1. Mg2SnSiN4 [I-4]: r²SCAN+D3(BJ) hole mass (harmonic mean over directions) 1.100 m_e